{"compound": "trigonal Co3Si5Zn", "space_group": "P3m1", "system": "(11-20)-oriented surface, t_film = 5.7 Å", "method": "DFT-PBE", "average nearest-neighbor distance [Å]": 2.314, "distance between the top and bottom atomic planes of the slab [Å]": 4.293, "min. internuclear distance [Å]": 2.282}
{"compound": "monoclinic In2STe2", "space_group": "Cm", "method": "DFT-r2SCAN", "electronic density of states near the Fermi level (within about 0.4 eV) [states/eV per atom]": 0.069}